First-principles data

CsInS2 (C2/c) | r2SCAN meta-GGA | computed band gap 3.0 eV
rubidium niobate (RbNbO3) (P4mm, no. 99) | HSE06 hybrid DFT | computed band gap 3.1 eV
Hf3N3Ta (R3m, no. 160), in the Hf3ZrN3 lattice | HSE06 hybrid DFT | computed band gap 0.0 eV
As3B4N (Amm2, no. 38) | WC | computed band gap 0.0 eV
BaSSrTe (R3m, no. 160) | HSE06 hybrid DFT | computed band gap 2.4 eV
Mg4Al (Immm) | HSE12s | computed band gap 0.0 eV
Zn2SSe (I-42d), +0.5% biaxial strain in the (110) plane | r2SCAN+D4 | computed band gap 2.3 eV
GaMoNbSc (P4mm, no. 99), (110) plane strained biaxially by -0.5% | r2SCAN+rVV10 | computed band gap 0.0 eV